Simulation summary

[r²SCAN] In-Ga-Zn oxide (amorphous, 2:3:1 metal atomic ratio), O atom (bonded to 2 Ga and 1 Zn; 2.71 Å from the defect) at an O vacancy (charge 0; the missing O was bonded to 2 Ga and 1 Zn; nearest metals Ga at 0.9 Å, Ga at 2.0 Å, Zn at 2.2 Å, Zn at 2.9 Å and Ga at 3.2 Å) (remark: such values missed their lab check; a learned potential made the glass; includes a lasting rearrangement of the glass): quadrupole coupling C_Q of ¹⁷O = 4.67 MHz, field-gradient asymmetry η = 0.53